Simulation summary

| Crystal | Symmetry | Functional | Average distance from the P site to its 3 nearest neighbors [Å] |
|---|---|---|---|
| SiGe5P8 | Pm | GGA-PBE | 2.356 |
| SiGe2P4 | P2_1/m | r2SCAN meta-GGA | 2.306 |
| Si5GeP8 | Pm | GGA-PBE | 2.281 |
| AgHgPS3 | Cc | r2SCAN meta-GGA | 2.125 |